Calculated properties

At the TASK on r2SCAN geometries level, InP:Y (F-43m, N_Y = 6.1×10²⁰ cm⁻³, 3.12% of In sites) (ordered doping with neutral centers, lattice parameters constrained to undoped r2SCAN+rVV10 values, excluding spin-orbit coupling) (remark: not checked against measurements) shows an energy shift of the top of the valence band on doping, with the cores of the host atoms lined up of -0.061 eV, a remaining spectral weight at the top of the valence band of 97 %, a proportion of the VBM wavefunction residing on Y of 1.8 %, a shift of the conduction band minimum on doping, referenced to the host atomic cores of 0.046 eV, a conduction-band-edge spectral weight after doping of 93 % and a CBM weight on Y of 0.1 %. According to TASK on r2SCAN geometries, BAs (F-43m) with Te on 6.25% of the As sites (2.3×10²¹ cm⁻³) (periodic array of neutral dopants, at the undoped r2SCAN lattice, no spin-orbit coupling) (remark: not checked against measurements) has an energy shift of the top of the valence band on doping, with the cores of the host atoms lined up of -0.101 eV, a remaining spectral weight at the top of the valence band of 99 %, a proportion of the VBM wavefunction residing on Te of 4.5 %, a shift of the conduction band minimum on doping, referenced to the host atomic cores of -0.190 eV, a conduction-band-edge spectral weight after doping of 99 % and a CBM weight on Te of 9.3 %. According to HSE06 on r2SCAN geometries, crystalline Si3Ge (P-4m2) with 3.8×10²⁰ cm⁻³ of Tl impurities at 3.12% Ge-site occupancy (long-range-ordered alloy, regularly spaced neutral dopants, constrained to the pristine r2SCAN cell, no SO coupling) (remark: not checked against measurements) has an energy shift of the top of the valence band on doping, with the cores of the host atoms lined up of 0.196 eV, a remaining spectral weight at the top of the valence band of 75 %, a proportion of the VBM wavefunction residing on Tl of 8.4 %, a shift of the conduction band minimum on doping, referenced to the host atomic cores of 0.016 eV, a conduction-band-edge spectral weight after doping of 99 % and a CBM weight on Tl of 1.3 %. At the DFT-r2SCAN level, anatase TiO2 (I41/amd) doped with W on 6.25% of the Ti sites (1.8×10²¹ cm⁻³) (neutral dopants on a regular lattice, r2SCAN cell of the dopant-free crystal, SOC off) (remark: not checked against measurements) shows an energy shift of the top of the valence band on doping, with the cores of the host atoms lined up of -0.171 eV, a remaining spectral weight at the top of the valence band of 98 %, a proportion of the VBM wavefunction residing on W of 0.2 %, a minority-spin VBM minus majority-spin VBM of 0.000 eV, a shift of the conduction band minimum on doping, referenced to the host atomic cores of -0.127 eV and a conduction-band-edge spectral weight after doping of 61 %. According to HSE06 on r2SCAN geometries, F-doped α-Ga2O3 (R-3c) with 2.08% of the O sites substituted (1.3×10²¹ cm⁻³) (neutral dopants on a regular lattice, r2SCAN cell of the dopant-free crystal, SOC off) (remark: not checked against measurements) has an energy shift of the top of the valence band on doping, with the cores of the host atoms lined up of -0.044 eV, a remaining spectral weight at the top of the valence band of 95 %, a proportion of the VBM wavefunction residing on F of 0.1 %, a shift of the conduction band minimum on doping, referenced to the host atomic cores of -0.224 eV, a conduction-band-edge spectral weight after doping of 99 % and a CBM weight on F of 0.5 %. According to HSE06 on r2SCAN geometries, 3C-SiC (space group F-43m) with 1.56% of the Si atoms replaced by S (7.6×10²⁰ cm⁻³) (neutral dopants in a periodic supercell, lattice constants fixed at the undoped r2SCAN values, -43m site symmetry, without SOC) (remark: not checked against measurements; another form is close in energy, and other methods may prefer it) has an energy shift of the top of the valence band on doping, with the cores of the host atoms lined up of -0.034 eV, a remaining spectral weight at the top of the valence band of 97 %, a proportion of the VBM wavefunction residing on S of 0.2 %, a shift of the conduction band minimum on doping, referenced to the host atomic cores of -0.131 eV, a conduction-band-edge spectral weight after doping of 97 % and a CBM weight on S of 4.8 %. According to TASK on r2SCAN geometries, InSb:C (F-43m, N_C = 9.0×10²⁰ cm⁻³, 6.25% of Sb sites) (ordered doping with neutral centers, lattice parameters constrained to undoped r2SCAN+rVV10 values, excluding spin-orbit coupling) (remark: not checked against measurements) has an energy shift of the top of the valence band on doping, with the cores of the host atoms lined up of 0.017 eV, a remaining spectral weight at the top of the valence band of 93 %, a proportion of the VBM wavefunction residing on C of 2.5 %, a shift of the conduction band minimum on doping, referenced to the host atomic cores of -0.360 eV, a conduction-band-edge spectral weight after doping of 87 % and a CBM weight on C of 5.1 %. According to LAK on r2SCAN geometries, W-doped α-Ga2O3 (R-3c) with 3.12% of the Ga sites substituted (1.3×10²¹ cm⁻³) (neutral dopants repeated periodically, r2SCAN lattice constants of the undoped host, site symmetry 3, SOC neglected) (remark: not checked against measurements) has an energy shift of the top of the valence band on doping, with the cores of the host atoms lined up of -0.034 eV, a remaining spectral weight at the top of the valence band of 96 %, a proportion of the VBM wavefunction residing on W of 0.1 %, a minority-spin VBM minus majority-spin VBM of 0.012 eV, a shift of the conduction band minimum on doping, referenced to the host atomic cores of 0.087 eV and a conduction-band-edge spectral weight after doping of 96 %. At the TASK on r2SCAN geometries level, ZnTe:I (F-43m, N_I = 2.8×10²⁰ cm⁻³, 1.56% of Te sites) (ordered doping with neutral centers, lattice parameters constrained to undoped r2SCAN+rVV10 values, excluding spin-orbit coupling) (remark: not checked against measurements) shows an energy shift of the top of the valence band on doping, with the cores of the host atoms lined up of -0.029 eV, a remaining spectral weight at the top of the valence band of 98 %, a proportion of the VBM wavefunction residing on I of 0.3 %, a shift of the conduction band minimum on doping, referenced to the host atomic cores of -0.049 eV, a conduction-band-edge spectral weight after doping of 97 % and a CBM weight on I of 1.1 %. According to TASK on r2SCAN geometries, V-substituted InGaZnO4 (R3m, 11.1% of the Zn sublattice, 1.4×10²¹ cm⁻³) (periodically doped crystal, Ga and Zn segregated by layer, neutral dopants, cell held at the pristine r2SCAN size and shape, no spin-orbit interaction) (remark: not checked against measurements) has an energy shift of the top of the valence band on doping, with the cores of the host atoms lined up of -0.194 eV, a remaining spectral weight at the top of the valence band of 70 %, a proportion of the VBM wavefunction residing on V of 0.7 %, a minority-spin VBM minus majority-spin VBM of 0.010 eV, a shift of the conduction band minimum on doping, referenced to the host atomic cores of -0.031 eV and a conduction-band-edge spectral weight after doping of 99 %. At the LAK on r2SCAN geometries level, AlSb (F-43m) with Zn on 1.56% of the Al sites (2.7×10²⁰ cm⁻³) (periodic array of neutral dopants, at the undoped r2SCAN+rVV10 lattice, no spin-orbit coupling) (remark: not checked against measurements) shows an energy shift of the top of the valence band on doping, with the cores of the host atoms lined up of 0.063 eV, a remaining spectral weight at the top of the valence band of 94 %, a proportion of the VBM wavefunction residing on Zn of 1.4 %, a shift of the conduction band minimum on doping, referenced to the host atomic cores of 0.025 eV, a conduction-band-edge spectral weight after doping of 99 % and a CBM weight on Zn of 0.4 %. At the TASK on r2SCAN geometries level, crystalline BAs (F-43m) containing 3.12 Cd_B impurities per hundred B sites (1.1×10²¹ cm⁻³) (neutral dopants on a regular lattice, r2SCAN cell of the dopant-free crystal, SOC off) (remark: not checked against measurements) shows an energy shift of the top of the valence band on doping, with the cores of the host atoms lined up of 0.368 eV, a remaining spectral weight at the top of the valence band of 73 %, a proportion of the VBM wavefunction residing on Cd of 7.8 %, a shift of the conduction band minimum on doping, referenced to the host atomic cores of 0.070 eV, a conduction-band-edge spectral weight after doping of 94 % and a CBM weight on Cd of 1.7 %.